Calculated properties

Crystal; Space group; Case; Method; E_vac − E_VBM [eV]
MnS2; P63mc; sheet, 2 layers; MS1; 5.67
monoclinic Sr2Ag2ZrS5 (010) surface; C2/m, monoclinic; slab thickness = 7.7 Å; TASK; 5.52